* rock-salt hafnium nitride, +3.6% biaxial strain in the (111) plane, other dimensions held: PBEsol average nearest-neighbor distance 2.308 Å, shortest N–neighbor distance in the first coordination shell 2.308 Å, longest N bond length in the first coordination shell 2.308 Å
* Ruddlesden–Popper O10Sr4Ti3, +1.6% uniaxial strain along [100], other dimensions held: PBEsol average nearest-neighbor distance 2.106 Å, shortest O–neighbor distance in the first coordination shell 1.939 Å, longest O bond length in the first coordination shell 1.985 Å